Formula	Symmetry	System	Theory	Result
Zr3Si2	-	(100)-oriented slab, approximately 11 Å thick, with Ga on the outermost Si sites	WC	density of states within about 0.2 eV of the Fermi energy 1.048 states/eV per atom
beta-Sn	I41/amd	(100) surface, 17.3 Å film	PBE+SOC	density of states within about 0.2 eV of the Fermi energy 0.465 states/eV per atom
lithium	Fm-3m	(1 1 0) surface plane, 7.6 Å slab	GGA-PBEsol	density of states within about 0.2 eV of the Fermi energy 0.486 states/eV per atom
Ti2VC3	Immm	-	r²SCAN	density of states within about 0.2 eV of the Fermi energy 0.311 states/eV per atom
Ga13C2	-	(0001) film, about 12 Å thick, with Sn for the outermost Ga	PBE+D3(BJ)	density of states within about 0.2 eV of the Fermi energy 0.478 states/eV per atom
RuNi	R-3m	(10-10) surface, 6.0 Å film	GGA-PBE	density of states within about 0.2 eV of the Fermi energy 1.829 states/eV per atom
CoCuSn2	P-3m1	(11-20) surface plane, 6.0 Å slab	GGA-PBEsol	density of states within about 0.2 eV of the Fermi energy 0.702 states/eV per atom
MoFe2B4	Immm	(0 0 1) surface plane, 6.3 Å slab	GGA-PBEsol	density of states within about 0.2 eV of the Fermi energy 0.578 states/eV per atom; electron spin polarization in an energy window around E_F -27.54 %; largest local magnetic moment (spin contribution) 1.554 μ_B